First-principles data

Calculations on orthorhombic CsPSSe2 [Immm, orthorhombic] with PET-OMAD-S (machine-learned potential) yield a B0 of 8 GPa.
Calculations on Fr2K2OCl2 [I4/mmm] with PET-MAD-S 1.6 (machine-learned potential) yield a B0 of 16 GPa.
With DFT (PBEsol), we obtain for Ba8NiPt3 [R-3m] a B0 of 15 GPa.
With EAM (force field), we obtain for Ta2Mo [P4/nmm] a B0 of 212 GPa.
Calculations on rhombohedral PdO2 [R-3m, rhombohedral] with LDA+U (remark: doubtful: it relaxed to a cell whose proportions differ from the given one's by over 8%) yield a B0 of 106 GPa.
With DFT (PBEsol), we obtain for Mo4Sn3PbO16 [R3] a B0 of 21 GPa.
With PET-OMat-S (machine-learned potential), we obtain for Ca4NBiTe [Cmcm] a B0 of 43 GPa.
With EAM (force field), we obtain for tetragonal Mo4Cu [I4/m, tetragonal] a B0 of 191 GPa.
With PET-OMat-S (machine-learned potential), we obtain for rhombohedral Ca2CdWO6 [R3, rhombohedral] a B0 of 106 GPa.
Calculations on tetragonal Ti2PdZn [I4/mmm, tetragonal] with PET-OMat-S (machine-learned potential) yield a B0 of 115 GPa.
Calculations on monoclinic LuAs2P [Pm, monoclinic] with PET-OMat-S (machine-learned potential) yield a B0 of 71 GPa.
Calculations on ScAlN2 [Cmmm] with r2SCAN meta-GGA yield a B0 of 231 GPa.